DFT results

Q: What does r2SCAN give for P-doped Σ9 (221)[1-10] symmetric tilt grain boundary of fcc Rh (one solute atom per 0.87 nm²) (remark: this method missed its lab check)?
A: The segregation energy from a substitutional site in bulk Rh (negative if bound) (most stable site) is -1.75 eV.